Calculated properties

SnC (space group Fm-3m)
functional: r2SCAN+rVV10
atomic volume: 13.3 A^3/atom

In3VO6 (space group R-3)
functional: DFT (r2SCAN)
enthalpy of formation: -2.01 eV per atom

Cs2TeO4 (space group Pnma)
functional: r2SCANh
static dielectric constant κ: 8.3

TmFe5B2 (space group Immm)
functional: DFT (r2SCAN)
remark: 4f moments left out
magnetization M: 1.33 μB/atom

LiZrSe2 (space group P-3m1)
functional: r2SCAN+rVV10
enthalpy of formation: -1.56 eV per atom

Cr2TiTe4 (space group C2/m)
functional: r2SCAN, with independent particles
k_film(365 nm): 1.79
refractive index n of the film at 365 nm: 2.81

Ag4Mn3O8 (space group R32)
functional: r2SCAN+U
mass density: 6.81 g/cm3
energy relative to competing phases: -31 meV atom⁻¹

Li2ZnSiS4 (space group Pc)
functional: Boltzmann equation in r2SCAN
r2SCAN BTE coherent share of κ_lat at 300 K: 1.91 %
κL,max/κL,min at 300 K (r2SCAN, BTE): 1.20
minimum over directions of the lattice thermal conductivity κl at 300 K from r2SCAN Boltzmann transport: 6.73 W m-1 K-1
average frequency-normalised phonon linewidth at 300 K (Boltzmann transport, r2SCAN): 1.39 %
r²SCAN-calculated mean κph at 300 K: 7.37 W m-1 K-1